Computed values

Calculations on V2AlC (vanadium aluminum carbide) (R3m, No. 160) with r²SCAN yield a lightness in the CIE L*a*b* color space of 74, a CIELAB a* of -5, a color parameter b* of 3 and a CIELAB chroma of 6.